Computed values

According to r2SCAN, YNb3C3 (P-3m1) has a ρ of 6.96 g/cc, an energy relative to competing phases of 83 meV atom⁻¹, a cohesive energy per atom of 7.16 eV/atom and a D(EF) of 0.49 per eV per atom. At the r2SCAN level, Sc4B3Bi (P321, No. 150) shows a ρ of 4.63 g/cc, an energy relative to competing phases of 152 meV atom⁻¹, a cohesive energy per atom of 5.22 eV/atom and a D(EF) of 0.52 per eV per atom. According to r2SCAN, GeV2O6 (P4_2/mnm, No. 136) has a ρ of 5.19 g/cc, an energy relative to competing phases of 17 meV atom⁻¹ and a cohesive energy per atom of 5.71 eV/atom. At the r2SCAN level, Al3B2 (Cmmm, No. 65) shows a ρ of 3.05 g/cc, an energy relative to competing phases of 190 meV atom⁻¹, a cohesive energy per atom of 4.48 eV/atom and a D(EF) of 0.26 per eV per atom. According to r2SCAN, BaCo2SnN2 (Pmmm, No. 47) has a ρ of 6.38 g/cc, an energy relative to competing phases of 285 meV atom⁻¹, a cohesive energy per atom of 4.12 eV/atom and a D(EF) of 0.31 per eV per atom. At the r2SCAN+rVV10 level, SbSeS5 (P1, No. 1) shows a ρ of 3.03 g/cc, an energy relative to competing phases of 106 meV atom⁻¹ and a cohesive energy per atom of 2.99 eV/atom. According to r2SCAN, Ca2Cu5N3 (Cmmm, No. 65) has a ρ of 4.35 g/cc, an energy relative to competing phases of 224 meV atom⁻¹, a cohesive energy per atom of 3.97 eV/atom and a D(EF) of 0.19 per eV per atom. According to r2SCAN, WMo2N (P-1, No. 2) has a ρ of 12.48 g/cc, an energy relative to competing phases of 81 meV atom⁻¹, a cohesive energy per atom of 6.20 eV/atom and a D(EF) of 0.44 per eV per atom. At the r2SCAN level, GaZr2MoN5 (P2_1/c, No. 14) shows a ρ of 6.32 g/cc, an energy relative to competing phases of 82 meV atom⁻¹ and a cohesive energy per atom of 6.01 eV/atom. At the r2SCAN+rVV10 level, Ta7BiP (Pmmm, No. 47) shows a ρ of 15.77 g/cc, an energy relative to competing phases of 286 meV atom⁻¹, a cohesive energy per atom of 7.18 eV/atom and a D(EF) of 0.42 per eV per atom. According to r2SCAN+rVV10, Li3GaBi2 (Ibam) has a ρ of 5.81 g/cc, an energy relative to competing phases of 49 meV atom⁻¹, a cohesive energy per atom of 2.54 eV/atom and a D(EF) of 0.07 per eV per atom. At the r2SCAN level, CsTaS4 (Cm, No. 8) shows a ρ of 3.08 g/cc, an energy relative to competing phases of 57 meV atom⁻¹ and a cohesive energy per atom of 4.50 eV/atom.